DFT results

Task: estimate the r²SCAN molecular dynamics result for one impact of a neutral 25 eV Xe atom on clean Si(100)-p(2×2) asymmetric-dimer surface after addition of 13.5 F/nm² (incident along the normal, on a line that passes 0.72 Å from F 1.0 Å above the top and 1.81 Å from Si 0.2 Å below the top, slab at 0 K, depths below the host's highest atom, negative above it) (remark: the total energy wasn't well conserved; one trajectory, not a mean).
Answer: kinetic energy (KE) of the substrate atoms at a simulation time of 63.8 fs 9.55 eV, kinetic energy (KE) of the substrate atoms at a simulation time of 82.7 fs 9.98 eV, kinetic energy (KE) of the substrate atoms at a simulation time of 191.1 fs 6.13 eV, kinetic energy (KE) of the substrate atoms at a simulation time of 350.1 fs 7.33 eV, kinetic energy (KE) of the substrate atoms at a simulation time of 551.1 fs 5.11 eV and kinetic energy (KE) of the substrate atoms at a simulation time of 698.1 fs 3.80 eV

Q: What does r²SCAN molecular dynamics give for one impact of a neutral 50 eV Ar atom on β-Si3N4(0001) covered with OH (6.0 nm⁻²) and NH (6.0 nm⁻²) (incident along the normal, on a line that passes 1.51 Å from H 1.1 Å above the top and 0.44 Å from H 0.5 Å above the top, slab at 0 K, depths below the host's highest atom, negative above it) (remark: one trajectory, not a mean)?
A: The kinetic energy (KE) of the substrate atoms at a simulation time of 323.1 fs is 5.90 eV.

Task: estimate the r²SCAN molecular dynamics result for one impact of a neutral 35 eV Ar atom on clean Cu(111) (incident along the normal, aimed at a point 0.1 Å from the highest Cu atom, on a line that passes 0.10 Å from Cu at the top and 1.36 Å from Cu 2.1 Å below the top, slab at 0 K, depths below the host's highest atom, negative above it) (remark: one trajectory, not a mean).
Answer: kinetic energy (KE) of the substrate atoms at a simulation time of 517.2 fs 4.63 eV

Q: What does r²SCAN molecular dynamics give for one impact of a neutral 25 eV Ar atom on Cl-covered W(110) (7.1 Cl nm⁻², added to the bare surface) (incident along the normal, aimed at a point 0.1 Å from the highest atom, which is Cl, on a line that passes 0.08 Å from Cl 1.9 Å above the top and 1.30 Å from W 0.1 Å below the top, slab at 0 K, depths below the host's highest atom, negative above it) (remark: one trajectory, not a mean)?
A: The kinetic energy (KE) of the substrate atoms at a simulation time of 1.2 fs is 0.00 eV, the kinetic energy (KE) of the substrate atoms at a simulation time of 7.1 fs is 0.00 eV, the kinetic energy (KE) of the substrate atoms at a simulation time of 13.1 fs is 0.02 eV, the kinetic energy (KE) of the substrate atoms at a simulation time of 19.4 fs is 0.81 eV, the kinetic energy (KE) of the substrate atoms at a simulation time of 24.2 fs is 5.10 eV and the kinetic energy (KE) of the substrate atoms at a simulation time of 36 fs is 10.92 eV.

Q: What does r²SCAN molecular dynamics give for one impact of a neutral 25 eV Ar atom on 1L-WS2 (incident along the normal, aimed at a point 0.1 Å from the highest W atom, on a line that passes 1.77 Å from S at the top and 1.80 Å from S at the top, slab at 0 K, depths below the host's highest atom, negative above it) (remark: one trajectory, not a mean)?
A: The kinetic energy (KE) of the substrate atoms at a simulation time of 48.3 fs is 7.34 eV, the kinetic energy (KE) of the substrate atoms at a simulation time of 63.7 fs is 6.99 eV, the kinetic energy (KE) of the substrate atoms at a simulation time of 76.7 fs is 5.18 eV, the kinetic energy (KE) of the substrate atoms at a simulation time of 88.8 fs is 4.43 eV, the kinetic energy (KE) of the substrate atoms at a simulation time of 100.4 fs is 5.71 eV and the kinetic energy (KE) of the substrate atoms at a simulation time of 111.8 fs is 8.47 eV.

Q: What does r²SCAN molecular dynamics give for one impact of a neutral 25 eV Ar atom on Si0.5Ge0.5(100)-(2×1):Cl surface with one Cl bonded to each dimer atom (incident along the normal, aimed at a point 0.1 Å from the highest Si atom, on a line that passes 0.64 Å from Cl 1.9 Å above the top and 0.10 Å from Si at the top, slab at 0 K, depths below the host's highest atom, negative above it) (remark: one trajectory, not a mean)?
A: The kinetic energy (KE) of the substrate atoms at a simulation time of 43.1 fs is 17.95 eV, the kinetic energy (KE) of the substrate atoms at a simulation time of 60.6 fs is 16.58 eV, the kinetic energy (KE) of the substrate atoms at a simulation time of 129.9 fs is 7.19 eV, the kinetic energy (KE) of the substrate atoms at a simulation time of 255.3 fs is 8.60 eV, the kinetic energy (KE) of the substrate atoms at a simulation time of 381.3 fs is 8.37 eV and the kinetic energy (KE) of the substrate atoms at a simulation time of 465.3 fs is 7.46 eV.

Q: What does r²SCAN molecular dynamics give for one impact of a neutral 25 eV Ar atom on α-cristobalite SiO2(101) surface with 4.9 F atoms per nm² (incident along the normal, on a line that passes 0.67 Å from F 0.9 Å above the top and 1.21 Å from Si 0.6 Å below the top, slab at 0 K, depths below the host's highest atom, negative above it) (remark: one trajectory, not a mean)?
A: The kinetic energy (KE) of the substrate atoms at a simulation time of 1.2 fs is 0.00 eV, the kinetic energy (KE) of the substrate atoms at a simulation time of 7.1 fs is 0.00 eV, the kinetic energy (KE) of the substrate atoms at a simulation time of 13 fs is 0.05 eV, the kinetic energy (KE) of the substrate atoms at a simulation time of 20.4 fs is 3.15 eV, the kinetic energy (KE) of the substrate atoms at a simulation time of 31.6 fs is 11.91 eV and the kinetic energy (KE) of the substrate atoms at a simulation time of 42.7 fs is 10.16 eV.

Task: estimate the r²SCAN molecular dynamics result for one impact of a neutral 35 eV Ar atom on free monolayer of h-BN (incident along the normal, aimed at a point 0.1 Å from the middle of the widest gap between the top atoms, on a line that passes 1.35 Å from N at the top and 1.38 Å from B at the top, slab at 0 K, depths below the host's highest atom, negative above it) (remark: one trajectory, not a mean).
Answer: kinetic energy (KE) of the substrate atoms at a simulation time of 1 fs 0.00 eV, kinetic energy (KE) of the substrate atoms at a simulation time of 6 fs 0.00 eV, kinetic energy (KE) of the substrate atoms at a simulation time of 11.1 fs 0.04 eV, kinetic energy (KE) of the substrate atoms at a simulation time of 16.6 fs 1.15 eV, kinetic energy (KE) of the substrate atoms at a simulation time of 19.2 fs 3.15 eV and kinetic energy (KE) of the substrate atoms at a simulation time of 26.3 fs 11.19 eV